Computed values

DFT (LDA) run on monoclinic Ta₃Ge₄Si₂ (C2, monoclinic), (0 0 1) surface, 20.0 Å thick (remark: doubtful: it includes the strain energy of another functional's geometry) finished: γ_surf = 2.40 J m⁻²
r2SCAN+D3(BJ) run on Pt2SSe3 (P2/m) finished: E_f = -0.46 eV per atom